DFT results

According to DD-PBE0 on HSE06 geometries, a pair made of a Si antisite on the Hf site and a missing Hf atom in hafnon (hafnium(IV) silicate) (charge 0, spin 1, about C1 symmetry, nucleus: O with 1 Si at 1.62 Å and 2 Hf at 2.12 to 2.34 Å, 5.22 Å from the atom with the most spin) has an isotropic ¹⁷O HFCC of -3.12 MHz, a ¹⁷O anisotropic hfi parameter (A∥ − a)/2 of -2.50 MHz, an e²qQ/h for ¹⁷O of 3.31 MHz and a Voronoi spin population of the atom of 0.026 electrons.

According to PBEsol on HSE06 geometries, Cl on O's site next to Y on Al's site in α-Al2O3 in R-3c (charge 0, spin 1/2, about C1 symmetry, nucleus: O with 3 Al at 1.79 to 1.90 Å and 1 Y at 2.09 Å, 2.09 Å from the atom with the most spin) (remark: this charge is never the stable one) has an isotropic ¹⁷O HFCC of -9.52 MHz, a ¹⁷O anisotropic hfi parameter (A∥ − a)/2 of -2.26 MHz, an e²qQ/h for ¹⁷O of 2.93 MHz and a Voronoi spin population of the atom of 0.029 electrons.

According to DD-PBE0 on HSE06 geometries, a pair made of a substitutional Lu impurity at the Hf site and a substitutional Si impurity at the Hf site in monoclinic hafnium(IV) oxide in P2$_{1}$/c, monoclinic (charge 0, spin 1/2, about C1 symmetry, nucleus: O with 3 Hf at 2.11 to 2.16 Å and 1 O at 2.12 Å, with the most spin) (remark: a lower, rearranged state exists) has an isotropic ¹⁷O HFCC of -72.7 MHz, a ¹⁷O anisotropic hfi parameter (A∥ − a)/2 of -79.4 MHz, an e²qQ/h for ¹⁷O of -6.73 MHz and a Voronoi spin population of the atom of 0.482 electrons.

According to DD-PBE0 on HSE06 geometries, a substitutional Ni impurity at the Zr site in monoclinic zirconium(IV) oxide (charge -2, spin 1, about C1 symmetry, nucleus: O with 3 Zr at 2.11 to 2.22 Å and 1 Ni at 2.31 Å, 2.31 Å from the atom with the most spin) has an isotropic ¹⁷O HFCC of -10.9 MHz, a ¹⁷O anisotropic hfi parameter (A∥ − a)/2 of -2.51 MHz, an e²qQ/h for ¹⁷O of -0.77 MHz and a Voronoi spin population of the atom of 0.022 electrons.

According to PBEsol on HSE06 geometries, Pb on Ga's site in beta-Ga2O3 in C2/m (charge 0, spin 1/2, on the Ga site with 6 O at a mean 2.00 Å, about Cs symmetry, nucleus: O with 2 Ga at 1.83 to 1.93 Å and 1 Pb at 2.20 Å, 2.2 Å from the atom with the most spin, mean of 2 alike) (remark: this charge is never the stable one) has an isotropic ¹⁷O HFCC of -70.1 MHz, a ¹⁷O anisotropic hfi parameter (A∥ − a)/2 of -20.6 MHz, an e²qQ/h for ¹⁷O of 4.56 MHz and a Voronoi spin population of the atom of 0.132 electrons.

According to HSE06 hybrid DFT, a pair made of a substitutional Y impurity at the Ti site and an interstitial H atom in anatase titanium(IV) oxide in I4$_{1}$/amd, tetragonal (charge +1, spin 1/2, about Cs symmetry, nucleus: O with 3 Ti at 1.92 to 2.00 Å, 2.67 Å from the atom with the most spin, mean of 2 alike) (remark: a lower, rearranged state exists) has an isotropic ¹⁷O HFCC of -9.73 MHz, a ¹⁷O anisotropic hfi parameter (A∥ − a)/2 of -6.29 MHz, a Voronoi spin population of the atom of 0.035 electrons, a N$_{s}$↑ − N$_{s}$↓ in the atom's PAW sphere of 0.001 electrons and a p-orbital spin population in the atom's PAW sphere of 0.032 electrons.

According to PBEsol on HSE06 geometries, a pair made of a substitutional Sn impurity at the Si site and a substitutional Zr impurity at the Si site in low quartz (silicon(IV) oxide) (charge +1, spin 1/2, about C1 symmetry, nucleus: O with 1 Sn at 2.01 Å and 1 Zr at 2.33 Å, with the most spin) has an isotropic ¹⁷O HFCC of -20.7 MHz, a ¹⁷O anisotropic hfi parameter (A∥ − a)/2 of -110 MHz, an e²qQ/h for ¹⁷O of -10.2 MHz and a Voronoi spin population of the atom of 0.772 electrons.

At the r2SCAN on HSE06 geometries level, the O–vacancy pair in carbon (C) in Fd$\bar{3}$m, cubic (charge +1, spin 1/2, about Cs symmetry, nucleus: O with 3 C at 1.54 Å, part of the defect, 2.75 Å from the atom with the most spin) (remark: may be spin-contaminated; in a test radical the isotropic part was over 25% off the all-electron value) shows an isotropic ¹⁷O HFCC of -1.88 MHz and a ¹⁷O anisotropic hfi parameter (A∥ − a)/2 of -1.68 MHz.

According to r2SCAN on HSE06 geometries, a pair made of a substitutional B impurity at the Mg site and an interstitial H atom in magnesium monoxide (MgO) (charge +1, spin 1/2, about Cs symmetry, nucleus: O with 1 H at 1.15 Å and 5 Mg at 2.12 to 2.14 Å, 2.62 Å from the atom with the most spin) (remark: this charge is never the stable one; in a test radical the isotropic part was over 25% off the all-electron value) has an isotropic ¹⁷O HFCC of -140 MHz and a ¹⁷O anisotropic hfi parameter (A∥ − a)/2 of -26.0 MHz.

At the PBEsol on HSE06 geometries level, Mg on In's site next to Ti on In's site in bixbyite In2O3 in Ia-3 (charge +1, spin 1/2, on the In site with 6 O at a mean 2.18 Å and the In site with 6 O at a mean 2.19 Å, about C1 symmetry, nucleus: O with 1 Ti at 1.93 Å, 1 In at 2.36 Å and 1 Mg at 2.48 Å, with the most spin) (remark: a lower, rearranged state exists) shows an isotropic ¹⁷O HFCC of -34.0 MHz, a ¹⁷O anisotropic hfi parameter (A∥ − a)/2 of -76.0 MHz, an e²qQ/h for ¹⁷O of -7.18 MHz and a Voronoi spin population of the atom of 0.507 electrons.

At the DD-PBE0 on HSE06 geometries level, a pair made of a substitutional Al impurity at the Y site and a substitutional Zr impurity at the Y site in bixbyite yttrium sesquioxide (charge 0, spin 1/2, on the Y site with 6 O at a mean 2.28 Å and the Y site with 6 O at a mean 2.28 Å, about C1 symmetry, nucleus: O with 1 Al at 1.83 Å and 3 Y at 2.40 to 2.46 Å, 2.42 Å from the atom with the most spin) shows an isotropic ¹⁷O HFCC of -21.4 MHz, a ¹⁷O anisotropic hfi parameter (A∥ − a)/2 of -1.97 MHz, an e²qQ/h for ¹⁷O of -2.31 MHz and a Voronoi spin population of the atom of 0.047 electrons.

At the r2SCAN on HSE06 geometries level, a substitutional Pd impurity at the Zn site in zinc monoxide (ZnO) (charge -1, spin 1/2, about Cs symmetry, nucleus: O with 3 Zn at 1.93 Å and 1 Pd at 2.31 Å, 2.31 Å from the atom with the most spin) (remark: in a test radical the isotropic part was over 25% off the all-electron value) shows an isotropic ¹⁷O HFCC of -58.5 MHz and a ¹⁷O anisotropic hfi parameter (A∥ − a)/2 of -14.0 MHz.

At the HSE06 hybrid DFT level, Co on Ge's site in rutile GeO2 in P42/mnm (charge 0, spin 1/2, about D2h symmetry, nucleus: O with 1 Co at 1.87 Å and 2 Ge at 1.89 Å, 1.87 Å from the atom with the most spin, mean of 2 alike) shows an isotropic ¹⁷O HFCC of -1.89 MHz, a ¹⁷O anisotropic hfi parameter (A∥ − a)/2 of -10.7 MHz, an e²qQ/h for ¹⁷O of 8.19 MHz, a quadrupolar asymmetry parameter η$_{Q}$ of 0.45, a Voronoi spin population of the atom of 0.023 electrons and a p-orbital spin population in the atom's PAW sphere of 0.018 electrons.

At the DD-PBE0 on HSE06 geometries level, Ru on Ti's site in tetragonal SrTiO3 in I4/mcm (charge +1, spin 3/2, about C1 symmetry, nucleus: O with 1 Ru at 1.91 Å, 1 Ti at 2.06 Å and 2 Sr at 2.68 Å, 1.91 Å from the atom with the most spin) (remark: some of the distortion may be the host's own) shows an isotropic ¹⁷O HFCC of -3.01 MHz, a ¹⁷O anisotropic hfi parameter (A∥ − a)/2 of 4.87 MHz, an e²qQ/h for ¹⁷O of -4.20 MHz and a Voronoi spin population of the atom of 0.167 electrons.

According to r2SCAN on HSE06 geometries, a pair made of a substitutional Mg impurity at the Hf site and an interstitial H atom in ordered Hf$_{0.5}$Zr$_{0.5}$O$_{2}$ in Pc, monoclinic (polar orthorhombic phase, Hf and Zr in alternate (001) planes, charge 0, spin 1/2, about C1 symmetry, nucleus: O with 1 Mg at 2.10 Å, 1 Hf at 2.27 Å and 1 Zr at 2.27 Å, with the most spin) (remark: this charge is never the stable one; in a test radical the isotropic part was over 25% off the all-electron value) has an isotropic ¹⁷O HFCC of -92.5 MHz and a ¹⁷O anisotropic hfi parameter (A∥ − a)/2 of -116 MHz.